At the r²SCAN level, the Th2Fe9Si(01-12) surface (P3m1) shows a surface energy of 1.97 J/m². At the r2SCANh level, Na4CrF6 (P4/mmm) shows a formation energy of -2.62 eV per atom. At the r2SCANh level, Tl2TiO5 (Pnma) shows a calculated least direct gap of 1.74 eV, a calculated band gap with spin-orbit coupling of 1.74 eV, a density of 8.78 g/cm³ and an energy above competing phases of -12 meV/atom. At the r2SCAN+U level, Ni2HfO5 (P-1) shows a magnetic moment of 0.00 μB per atom. According to r²SCAN, Zr3NbOs3Si2 (P-62m) has a formation energy of -0.69 eV per atom. At the r²SCAN level, Sc2Ir2B (Pmc21) shows a formation energy of -0.92 eV per atom. At the r²SCAN level, Ti4B2N (P21) shows a volume of 11.3 Å³ per atom. At the r²SCAN level, Li3BaHoO4 (P-42m) shows a volume of 15.1 Å³ per atom. According to r2SCAN+rVV10, the Pb3InSe3Br(310) surface (Pm-3m) has a surface energy of 0.28 J/m². At the r²SCAN level, Pt2GaB2 (P21) shows a formation energy of -0.28 eV per atom. At the HSE level, CdZnSi2As4 (I-4) shows a calculated band gap of 1.66 eV. At the HSE level, Th2OsTe (P63/mmc) shows a calculated band gap of 0.00 eV.